DFT results

We ran hybrid DFT (HSE06) on CrRh2O6 (space group P-31m) and found that its calculated gap of one spin is 3.10 eV.
When C4Ti2V3 (space group C2/m) is calculated with DFT (r2SCAN), the interband ε2 (3 eV) is 16 and the interband ε2 (5 eV) is 12.
When NiCo3O8 (space group R-3m) is calculated with hybrid DFT (HSE06), the calculated least direct gap is 2.34 eV.
We ran DFT (r2SCAN) on Ga9In3Sn2 (space group Immm) and found that its absorption of a small sphere in water (400 to 700 nm) is 4.4 μm²/μm³ and its absorption of a small sphere in water (700 to 1350 nm) is 1.2 μm²/μm³.
We ran hybrid DFT (HSE06) on GaMoO6Zr (space group P42nm) and found that its calculated band gap is 2.3 eV.
When C14H15ClN2OPd (space group P-1) is calculated with r2SCAN+rVV10, the volume is 10 Å³ per atom.
When Hf3N2 (space group R3m) is calculated with DFT (r2SCAN), the electrons outside the atoms per formula unit is 0.16.
We ran DFT (r2SCAN) on Al4Cu9Sr (space group I4/mcm) and found that its interband ε2 (0.5 eV) is 136, its interband ε2 (0.75 eV) is 72, its interband ε2 (1 eV) is 39, its interband ε2 (1.25 eV) is 22, its interband ε2 (1.5 eV) is 13 and its interband ε2 (2 eV) is 11.